With r2SCAN, we obtain for Ga6MnNi5 in Immm (remark: not the ground state; doubtful: it relaxed to a cell whose proportions differ from the given one's by over 8%) a DOS within ~0.4 eV of E_F of 0.464 states/eV per atom, a DOS spin polarization near E_F of -12.61 % and a max. atomic spin moment m_s of 3.423 μB.
Calculations on Ag2CoSc3 in Cmmm ((001) in-plane biaxial strain of +2.4%, no out-of-plane cell relaxation) with HSE06 yield a DOS within ~0.4 eV of E_F of 0.576 states/eV per atom, an energy relative to the unstrained structure of 13.71 meV per atom and a mean biaxial stress (tension positive) of 4.654 GPa.
With HSE06, we obtain for Zr2CrMnCo2 in Cmcm (+3% biaxial strain in the (100) plane, other dimensions held) (remark: doubtful: it relaxed to a cell whose proportions differ from the given one's by over 8%) a DOS within ~0.4 eV of E_F of 0.568 states/eV per atom, a DOS spin polarization near E_F of -13.80 %, a max. atomic spin moment m_s of 4.019 μB, an energy relative to the unstrained structure of 11.74 meV per atom and a mean biaxial stress (tension positive) of 4.111 GPa.
Calculations on PdRu3Sc4 in Cmmm with LDA yield a DOS within ~0.4 eV of E_F of 0.622 states/eV per atom.
Calculations on FePdSb in P4/nmm (up-down-up-down spin configuration) with HSE06 yield a DOS within ~0.4 eV of E_F of 0.326 states/eV per atom and a max. atomic spin moment m_s of 3.222 μB.
Calculations on PdRu3Zr8 in P4/mmm (cell parameters taken from Ti8Ru3Pd) with BLYP yield a DOS within ~0.4 eV of E_F of 0.631 states/eV per atom.
Calculations on Ag5Au6 in Immm (cell parameters taken from Au6Cu5) with r2SCAN yield a DOS within ~0.4 eV of E_F of 0.248 states/eV per atom.
Calculations on IrGa4Al in I4/mcm (-3.6% biaxial strain in the (001) plane, other dimensions held) with optB88-vdW (remark: doubtful: the average over energy may be far from the value at the Fermi level itself, and can even change the other way) yield a DOS within ~0.4 eV of E_F of 0.363 states/eV per atom.
Calculations on CuAl2O4 in Fd-3m (+1% uniaxial strain along [111], other dimensions held) with r2SCAN (remark: doubtful: the cells may be in different spin or electronic states, so their differences needn't come from the stated change) yield a DOS within ~0.4 eV of E_F of 0.372 states/eV per atom, a DOS spin polarization near E_F of -95.47 % and a max. atomic spin moment m_s of 0.682 μB.
With LDA, we obtain for AsB4Ga2N5 in P3m1 (cell parameters taken from Ga2B4N5P) a DOS within ~0.4 eV of E_F of 0.235 states/eV per atom.
Calculations on C4Cr2NbTa in R-3m (R-3m site ordering, fraction of unlike pairs = 20%) with r2SCAN yield a DOS within ~0.4 eV of E_F of 0.368 states/eV per atom, a DOS spin polarization near E_F of 33.08 %, a max. atomic spin moment m_s of 2.190 μB and a relative energy taking the R-3m atomic ordering with 40% unlike-species pairs as zero of 30.51 meV per atom.
With r2SCAN, we obtain for Co2Cu3NiRu in Fmm2 (I4mm site ordering, fraction of unlike pairs = 40%) a DOS within ~0.4 eV of E_F of 0.842 states/eV per atom, a DOS spin polarization near E_F of -37.79 % and a max. atomic spin moment m_s of 2.024 μB.
With PBEsol, we obtain for Cr5CuSe8 in F-43m (biaxial ε_∥ = -2.4%, (001) plane) a DOS within ~0.4 eV of E_F of 0.296 states/eV per atom, a DOS spin polarization near E_F of 87.51 %, a max. atomic spin moment m_s of 3.276 μB, an energy relative to the unstrained structure of 6.683 meV per atom and a mean biaxial stress (tension positive) of -2.304 GPa.
Calculations on Co5Ni6Al in Immm with PBEsol yield a DOS within ~0.4 eV of E_F of 1.096 states/eV per atom, a DOS spin polarization near E_F of -62.68 % and a max. atomic spin moment m_s of 1.722 μB.
With LDA, we obtain for Mo3Nb2Ta in I4/mmm a DOS within ~0.4 eV of E_F of 0.706 states/eV per atom.
Calculations on Nb5Ge3 in I4/mcm (-0.5% biaxial strain in the (100) plane) with PBEsol yield a DOS within ~0.4 eV of E_F of 0.447 states/eV per atom, an energy relative to the unstrained structure of 1.036 meV per atom and a mean biaxial stress (tension positive) of -2.031 GPa.
With r2SCAN, we obtain for HfZr5C6 in C2/m a DOS within ~0.4 eV of E_F of 0.140 states/eV per atom.
Calculations on MoNb3W4 in I4/mmm (I4/mmm site ordering, fraction of unlike pairs = 42%) with PBEsol yield a DOS within ~0.4 eV of E_F of 0.514 states/eV per atom and a configurational energy (P4/mmm ordering taken as zero) of -1.777 meV per atom.
Calculations on AsHf2Mg2Sb in Cmcm (biaxial ε_∥ = +1%, (001) plane) with PBEsol yield a DOS within ~0.4 eV of E_F of 0.418 states/eV per atom, an energy relative to the unstrained structure of 2.568 meV per atom and a mean biaxial stress (tension positive) of 1.932 GPa.
Calculations on C20H20F6O4PS12 in P-1 (at a pressure of 1.5 GPa) with HSE06+D3(BJ) yield a DOS within ~0.4 eV of E_F of 0.056 states/eV per atom.
With optPBE-vdW, we obtain for C12H16Cl2AuN4O2 in P-1 (remark: doubtful: a missing or small moment may come from starting with too little spin, or none) a DOS within ~0.4 eV of E_F of 0.074 states/eV per atom.
With LDA, we obtain for Ni3PdPt4Sn4 in Cm a DOS within ~0.4 eV of E_F of 0.504 states/eV per atom.
Calculations on VPtS3Se in P3m1 (no spin) with r2SCAN yield a DOS within ~0.4 eV of E_F of 0.439 states/eV per atom.
Calculations on Al5NbNiRu5 in I-4m2 with HSE06 yield a DOS within ~0.4 eV of E_F of 0.281 states/eV per atom, a polycrystalline shear modulus in the Voigt-Reuss-Hill approximation of 126.4 GPa, a modulus of elasticity (Hill average) of 319.2 GPa, an elastic stiffness coefficient c11 of 395.9 GPa, an elastic stiffness coefficient c12 of 137.2 GPa and an elastic stiffness coefficient c13 of 138.4 GPa.